Simulation summary

## Pd4Si [No. 43]
MACE-MPA-0 (machine-learned potential) results
formation energy per atom: -0.42 eV atom⁻¹

## ordered MoSi0.5Ge1.5 [No. 8]
GGA-PBEsol results
formation energy per atom: -0.32 eV atom⁻¹

## MgY8S4 [No. 87]
DFT-LDA results
remark: doubtful: it includes the strain energy of another functional's geometry
formation energy per atom: -1.42 eV atom⁻¹

## HfVW2O10 [No. 8]
GGA-PBEsol results
formation energy per atom: -2.49 eV atom⁻¹

## CsNa2TaSe2S2 [No. 42]
WC results
remark: doubtful: it includes the strain energy of another functional's geometry
formation energy per atom: -1.10 eV atom⁻¹

## Ba3Mg2Cd2Au4 [Imm2]
GGA-PBEsol results
formation energy per atom: -0.56 eV atom⁻¹

## Ti2Ge [No. 129]
GGA-PBEsol results
formation energy per atom: -0.66 eV atom⁻¹

## PtTa2S6 [C2/m], sheet, 1 layer
r²SCAN results
remark: doubtful: it includes the strain energy of another functional's geometry
formation energy per atom: -1.00 eV atom⁻¹

## BaPtAuBi2 [P21/m]
GGA-PBEsol results
formation energy per atom: -0.61 eV atom⁻¹

## VPd7 [No. 139]
HSE results
remark: doubtful: it includes the strain energy of another functional's geometry
formation energy per atom: -0.23 eV atom⁻¹

## ordered Ta0.75Nb0.25Ru [No. 139]
optB88-vdW results
remark: doubtful: it includes the strain energy of another functional's geometry
formation energy per atom: -0.29 eV atom⁻¹

## YAu6Al [No. 12]
SG4 results
remark: doubtful: it includes the strain energy of another functional's geometry
formation energy per atom: -0.46 eV atom⁻¹

## Ti3W3Al2C4 [No. 156]
DFT-LDA results
remark: doubtful: it includes the strain energy of another functional's geometry
formation energy per atom: -0.46 eV atom⁻¹

## Zr2TaGe2 [P4/mbm]
AM05 results
remark: doubtful: it includes the strain energy of another functional's geometry
formation energy per atom: -0.79 eV atom⁻¹

## In3La2YGa3 [No. 38]
SCAN results
remark: doubtful: it includes the strain energy of another functional's geometry
formation energy per atom: -0.68 eV atom⁻¹

## HfTiSnS6 [Cm], sheet, 1 layer
DFT-LDA results
remark: doubtful: it includes the strain energy of another functional's geometry
formation energy per atom: -1.13 eV atom⁻¹

## Hf2Al [No. 140]
HSE results
remark: doubtful: it includes the strain energy of another functional's geometry
formation energy per atom: -0.31 eV atom⁻¹

## PdAu8Zn6 [No. 148]
HSE results
remark: doubtful: it includes the strain energy of another functional's geometry
formation energy per atom: -0.17 eV atom⁻¹

## BaCuBiTe3 [No. 11]
PET-OMat-S+D3(BJ) (machine-learned potential) results
formation energy per atom: -0.66 eV atom⁻¹

## InAlPSb [No. 156]
GGA-PBEsol results
formation energy per atom: -0.15 eV atom⁻¹

## lanthanum sulfide (La2S3) [No. 167]
rSCAN results
formation energy per atom: -2.45 eV atom⁻¹
experiment: La2S3 (phase not stated): formation enthalpy -1222.3 kJ/mol, or -2.5337 eV/atom (298 K)

## Hf2Zr4Pt3AuNi2Al6 [No. 8]
HSE results
formation energy per atom: -0.95 eV atom⁻¹

## wurtzite-derived Zn2PN3
PET-OMAD-S (machine-learned potential) results
formation energy per atom: -0.52 eV atom⁻¹

## Ga3B2NP4 [No. 160]
optPBE-vdW results
remark: doubtful: it includes the strain energy of another functional's geometry
formation energy per atom: -0.18 eV atom⁻¹

## Cd2ZnO3 [No. 44]
r²SCAN+D4 results
formation energy per atom: -1.34 eV atom⁻¹

## Cd3SnSe4 [I-42m]
GGA-PBEsol results
formation energy per atom: -0.43 eV atom⁻¹

## Hf6VSb2 [No. 189]
WC results
remark: doubtful: it includes the strain energy of another functional's geometry
formation energy per atom: -0.33 eV atom⁻¹

## MgLaCuP2 [No. 156]
MACE-MPA-0 (machine-learned potential) results
formation energy per atom: -0.92 eV atom⁻¹

## BaSrPtGe [R3m]
SevenNet-l3i5 (machine-learned potential) results
formation energy per atom: -0.81 eV atom⁻¹

## Sc2Zn3In3 [Pmmm]
MACE-MPA-0 (machine-learned potential) results
formation energy per atom: -0.30 eV atom⁻¹

## YScAu2Ga2 [No. 164]
HSE results
remark: doubtful: it includes the strain energy of another functional's geometry
formation energy per atom: -0.86 eV atom⁻¹

## YSc2Hf3C5N [No. 1]
GGA-PBEsol results
formation energy per atom: -0.87 eV atom⁻¹